Simulation summary

Compound  Space group  Case  Method  Plasma energy of the free electrons [eV]
BaRh3Ga2  P6/mmm  -  r²SCAN, from the optical spectrum  5.22
MgPt7  Fm-3m  -  r²SCAN, from the optical spectrum  7.00
CaCdPb  P-62m  -  r²SCAN, from the optical spectrum  2.10
CaZnSn  P63mc  -  r²SCAN, from the optical spectrum  1.67
VNi5Cu2  I4/mmm  -  r²SCAN, from the optical spectrum  3.17
Pr2SbO2  I4/mmm  -  r²SCAN, from the optical spectrum  4.21
Pr5Pd2Bi  I4/mcm  -  r²SCAN+rVV10, from the optical spectrum  2.01
Th3Si2  P4/mbm  -  r²SCAN, from the optical spectrum  3.27
Ti5Au2C3  R-3m  -  r²SCAN, from the optical spectrum  3.09
Pr5Bi4Te  R-3m  -  r²SCAN, from the optical spectrum  2.83
zirconium cobalt hydride (ZrCoH3)  Cmcm  wavelength: 633, thickness: 10  r²SCAN, from the optical spectrum  2.04
YZr3Ir2  Fd-3m  -  r²SCAN, from the optical spectrum  1.99
CoPtO2  R-3m  -  r²SCAN, from the optical spectrum  4.82
Zr2S  Pnnm  -  r²SCAN, from the optical spectrum  1.98
Zr2Cu7  C2/m  -  r²SCAN, from the optical spectrum  3.61
Ni20Zn3B6  Fm-3m  -  r²SCAN, from the optical spectrum  2.52